r2SCAN run on tetragonal AlHfIr2 (P4/mmm, tetragonal) finished: shortest Ir–Al bond length = 2.74 Å, shortest Ir–Hf bond length = 2.74 Å
r2SCAN run on tetragonal MgNi5Zn4 (P4/mmm, tetragonal) finished: shortest Ni–Zn bond length = 2.45 Å, shortest Mg–Ni bond length = 2.64 Å
r2SCAN run on orthorhombic B2PuRu (Pnma, orthorhombic) finished: NN B–B separation = 1.73 Å, shortest Ru–B bond length = 2.25 Å, shortest Pu–B bond length = 2.65 Å
r²SCAN+U run on K2Li2NpO4 (C2/m) finished: shortest Li–O bond length = 1.93 Å, shortest Np–O bond length = 2.23 Å, shortest K–O bond length = 2.82 Å
r2SCAN run on tetragonal As4MgPd3Sr2 (P-4m2, tetragonal) finished: shortest Pd–As bond length = 2.53 Å, shortest Mg–As bond length = 2.67 Å, shortest Sr–As bond length = 3.35 Å
r²SCAN+rVV10 run on triclinic Br10NiPm6 (P-1, triclinic) finished: shortest Pm–Ni bond length = 2.69 Å, shortest Pm–Br bond length = 2.87 Å
r2SCAN run on tetragonal CuFeMnTe4 (P4122, tetragonal) finished: shortest Cu–Te bond length = 2.54 Å, shortest Fe–Te bond length = 2.69 Å, shortest Mn–Te bond length = 2.75 Å
r²SCAN+rVV10 run on monoclinic C8H4N8 (P21, monoclinic) finished: shortest C–H bond length = 1.08 Å, NN N–N separation = 1.12 Å, shortest C–N bond length = 1.31 Å, NN C–C separation = 1.38 Å
r2SCAN run on hexagonal As3Y5 (P63/mcm, hexagonal) finished: shortest Y–As bond length = 2.88 Å
r2SCAN run on La2CrPt3As4 (P-4m2) finished: shortest Pt–As bond length = 2.51 Å, shortest Cr–As bond length = 2.59 Å, shortest La–As bond length = 3.31 Å
r2SCAN run on hexagonal Ga3Ge2Mg3Ni (P-62m, hexagonal) finished: shortest Ni–Ga bond length = 2.51 Å, shortest Ga–Ge bond length = 2.62 Å, shortest Mg–Ni bond length = 2.63 Å
r²SCAN+U run on orthorhombic Sr2Fe2F10·H2O (Cmce, orthorhombic) finished: shortest O–H bond length = 0.98 Å, shortest H–F bond length = 1.63 Å, shortest Fe–F bond length = 1.91 Å, shortest Sr–F bond length = 2.47 Å
r2SCAN run on monoclinic Co3Lu2Si5 (C2/c, monoclinic) finished: shortest Co–Si bond length = 2.22 Å, shortest Lu–Si bond length = 2.81 Å
r2SCAN run on TiCu8 (I4/mmm) finished: NN Cu–Cu separation = 2.52 Å, shortest Ti–Cu bond length = 2.59 Å
r2SCAN run on hexagonal C2GaSV4 (P-6m2, hexagonal) finished: shortest V–C bond length = 2.01 Å, shortest V–S bond length = 2.40 Å, shortest V–Ga bond length = 2.71 Å
r2SCAN run on tetragonal CaIn2Ni2 (P4/nmm, tetragonal) finished: shortest Ni–In bond length = 2.49 Å, shortest Ca–Ni bond length = 3.21 Å